Simulation summary

According to DFT-r2SCAN, beryllium replacing aluminum neighboring scandium replacing aluminum in wurtzite aluminum nitride has a transition level above valence band (+1/0) of -0.30 eV and a transition level above valence band (0/-1) of 0.50 eV.
According to DFT-r2SCAN, the (110) surface of Heusler LuNi2Sn (space group Fm-3m) (ending in LuNi2Sn over LuNi2Sn) has a tensile surface stress averaged over directions of 3.0 N/m.
According to r2SCAN+rVV10 with HSE06 band edges, a zinc antisite on the silicon site in ZnAg2SiTe4 (space group No. 82) has a unpaired electrons (charge 0) of 0.00, a unpaired electrons (charge -1) of 1 and a unpaired electrons (charge -2) of 0.00.
According to r2SCAN with HSE06 band edges, interstitial N in Al2(CN2)3 (space group R-3c) (in equilibrium with the phases into which the crystal would decompose) has a formation energy with Fermi level at valence band top (charge +1) of 3.36 eV, a formation energy with Fermi level at valence band top (charge 0) of 4.14 eV, a formation energy with Fermi level at valence band top (charge -1) of 6.53 eV, a formation energy with Fermi level at valence band top (charge -2) of 10.04 eV and a formation energy with Fermi level at valence band top (charge -3) of 13.25 eV.
According to r2SCAN+rVV10, the (10-11) surface of UCr2Ba4S9 (space group No. 150) (BaS-terminated, with BaS and Cr beneath, from the bulk band edges) has an electron affinity of 3.6 eV.
According to DFT-r2SCAN, a neutral vacancy on the oxygen sublattice in maricite-type VMgAgO4 (8d site (0.11, 0.55, 0.68), O-rich conditions) has a unrelaxed formation energy of 5.03 eV and a change of net moment of 0.0 μB.
According to r2SCAN with HSE06 band edges, zinc at an interstitial site in WO3 (tungsten(VI) oxide) (space group No. 14) (in the growth limit that most favours this defect) (remark: further charges may be stable) has a formation energy with Fermi level in mid gap of -1.67 eV.
At the DFT-r2SCAN level, the (101) surface of Ir2Sr3C (space group No. 15) (Sr-terminated, with Ir beneath) shows a tensile surface stress averaged over directions of 1.4 N/m.